Pb substituting for Ge in BeCdGeO4 (I-4) (1 in 5) was studied in optPBE-vdW (remark: doubtful: it includes the strain energy of another functional's geometry), where its substitution energy equals 3.60 eV.
BeTe9Zn8 (Cm) (middle pair) was studied in hybrid DFT (HSE06), where its minimum Be–Be separation equals 6.095 Å.